* Sn$_3$GeTe$_4$ (R3m, #160): PET-MAD-S 1.6 (machine-learned potential) volume 32 Å³ per atom
* ZrTi$_2$Se$_6$ (P$\bar{3}$m1, #164), -2.4% strain applied along the [1$\bar{1}$00] axis: HSE06+D3(BJ) volume 21 Å³ per atom
* ScAl$_2$N$_3$ (P3m1, #156), under 12 GPa pressure: DFT-PBEsol volume 11 Å³ per atom
* V2Ni4Al3Ga3 (I4/mmm): DFT-HSE06 volume 13 Å³ per atom
* BeCdO$_2$ (I$\bar{4}$2d, #122), under 12 GPa pressure: DFT-PBEsol volume 10 Å³ per atom
* BaSr$_3$Pd (I4mm, #107): r²SCAN+D3(BJ)-ATM volume 47 Å³ per atom
* Li$_3$HF$_2$ (C2/c, #15): DFT-PBEsol volume 8 Å³ per atom
* VCuAs (P4/nmm, #129): DFT-r2SCAN volume 14 Å³ per atom